Computed values

| Formula | Symmetry | Case | Functional | Result |
|---|---|---|---|---|
| Cs₆TlGaSb₄ | P1̄ | - | r2SCAN | lattice thermal conductivity along the a axis at room temperature from the Boltzmann transport equation with r2SCAN 0.16 W m⁻¹ K⁻¹; BTE-calculated b-direction phonon thermal conductivity κ_ph at room temperature in r2SCAN 0.21 W m⁻¹ K⁻¹; lattice thermal conductivity κ_L in the c direction at room temperature from the phonon BTE with the r2SCAN functional 0.15 W m⁻¹ K⁻¹; thermal-conductivity-weighted median phonon mean free path at room temperature from r2SCAN BTE calculations 9.1 nm; directionally averaged lattice thermal conductivity κ_l at room temperature for a monoisotopic composition (Peierls–Boltzmann equation, r2SCAN) 0.18 W m⁻¹ K⁻¹; four-phonon (4ph) share of scattering among the phonons responsible for heat transport at room temperature from the Peierls–Boltzmann equation in r2SCAN 15.0 % |
| NaSrScBr₆ | P3̄1c | temperature: 300 | Boltzmann equation in r2SCAN | average lattice thermal conductivity at room temperature (r2SCAN) 0.66 W m⁻¹ K⁻¹; smallest eigenvalue of the κ_L tensor at room temperature (r2SCAN-BTE) 0.65 W m⁻¹ K⁻¹; κ_L anisotropy (max/min) at room temperature from the r²SCAN phonon BTE 1.04; r2SCAN Boltzmann-equation mean phonon linewidth relative to frequency at room temperature 5.91 %; Wigner coherence term as a fraction of the total lattice thermal conductivity at room temperature (r2SCAN, Boltzmann transport) 36.89 % |
| CaY₄BiSe₄(310) surface | I4/m | - | r2SCAN+rVV10 | electron work function 2.84 eV |
| Sr3In4Ga2As6 | P63mc | - | r2SCAN | shear modulus G 35 GPa; Young's modulus (Y) 86 GPa |